Calculated properties

HSE06 on r²SCAN geometries predicts that an O atom (bonded to 1 Ga and 3 Zn; 2.47 Å from the defect) at an O vacancy holding one H (charge -1; as H on metal; the missing O was bonded to 1 Ga and 2 Zn; nearest metals Zn at 1.6 Å, Ga at 1.6 Å, Zn at 2.6 Å, Zn at 2.7 Å and Zn at 3.4 Å) in amorphous indium gallium zinc oxide with an atomic ratio of In:Ga:Zn = 2:1:1 (remark: such values missed their lab check; a learned potential made the glass; it may ionize in a larger cell; metals trap two of the electrons, and in HSE06 such forms are almost never as stable as charge +1) has a ¹⁷O quadrupolar coupling constant C_Q of 4.16 MHz.